GeO2 in the amorphous state, one H2O molecule, in the limiting constriction of one cell, whose centre lies 2.43 Å from the nearest atom of the undistorted network, shortest contact 1.84 Å for H···O / r2SCAN+rVV10 (remark: a learned potential made the glass; the gas only turns or shifts at the saddle; a lower path may be missing) / hop distance over the barrier 0.0 Å / max. net displacement of a matrix atom in the diffusion jump 0.1 Å / migration energy Em for that individual jump from its shallower side, computed with coarser settings 0.50 eV / saddle-point energy of that single hop relative to its lower-energy endpoint (lower-precision settings) 0.50 eV